Computed values

formula & space group & case & theory & result \\
\hline
tetragonal ZrMn$_{2}$Fe$_{6}$ & No. 141 & (112)-oriented surface & r2SCAN meta-GGA & work function Φ 4.08 eV \\
tetragonal Cu$_{3}$GaO$_{6}$ & No. 141 & - & r2SCAN meta-GGA & calculated bandgap energy 0.08 eV \\
trigonal Hg$_{2}$Cd$_{3}$Se$_{5}$ & No. 156 & - & r2SCAN+rVV10 & density 6.57 g/cm^3; E$_{compound}$ − E$_{competing}$ phases 10 meV/atom; cohesion energy 2.43 eV per atom; Fermi-level density of states 0.00 per eV per atom \\
orthorhombic CuTiMoS$_{4}$ & No. 74 & - & r2SCAN meta-GGA & bulk modulus B$_{0}$ 98 GPa \\
rhombohedral YCu$_{3}$ScTc$_{3}$O$_{12}$ & No. 148 & - & r2SCAN+U+rVV10 & magnetic moment 0.30 Bohr magnetons per atom \\
orthorhombic Ba$_{2}$Sr$_{3}$(BO$_{3}$)$_{3}$Cl & No. 20 & - & r2SCAN meta-GGA & magnetic moment 0.00 Bohr magnetons per atom \\
Nb6Mn6GeSi5 & P-62m & - & r2SCAN meta-GGA & maximum magnetic moment on an individual atom 2.91 Bohr magnetons; saturation magnetization 0.23 T; magnitude of the spin polarisation of the Fermi-level density of states 9 %; magnetic energy difference ΔE = E$_{other}$ − E$_{FM}$ (lowest-energy other order) -65 meV per magnetic atom \\
rhombohedral PtRh$_{2}$Se$_{5}$ & No. 166 & - & r2SCAN+rVV10 & E$_{form}$ -0.26 eV per atom \\